DFT results

According to HSE06+BSE, BCl₃ (space group P6₃/m) has a lowest direct exciton binding energy of 3.564 eV, a lowest bright exciton energy of 4.606 eV and a BSE refractive index at 589 nm of 1.696.
At the EAM (force field) level, CoPdNi₄ (space group P3m1) shows an elastic constant C44 of 54.96 GPa, an isotropic Poisson ratio (VRH) of 0.328, a longitudinal acoustic velocity (polycrystalline average) of 5.177 km/s, a speed of sound (shear waves, polycrystal) of 2.621 km/s and a θD from the mean sound velocity of 384.7 K.
According to HSE06, ScZrPd₄Ga₂ (space group P6̄m2) has a density of states N(E) averaged over approximately EF ± 0.2 eV of 0.558 states/eV per atom.
At the PBEsol level, Cu₂B₂SSe₃ (space group C2) shows a heat of formation of -0.20 eV/atom.